According to r²SCAN+U, tetragonal Li2AcUF8 (I-4, #82) has an enthalpy of formation of -3.9 eV/atom.

According to DFT (r2SCAN), Sc3MgRh (C2/m) has an enthalpy of formation of -0.4 eV/atom.